Q: What does r2SCAN on HSE06 geometries give for a hydrogen–hydrogen defect pair (H_i–H_i) in rutile TiO2 (P42/mnm, #136) (charge 0, spin 1, about C1 symmetry, nucleus: Ti with 6 O at 1.99 to 2.04 Å, 5.46 Å from the atom with the most spin) (remark: hardly checked against measurements for such a metal; much of the isotropic part may be the PAW potential's error; the orbital term is left out, and may be large; in a test radical the isotropic part was over 25% off the all-electron value)?
A: The A_iso(⁴⁷Ti) is 4.30 MHz.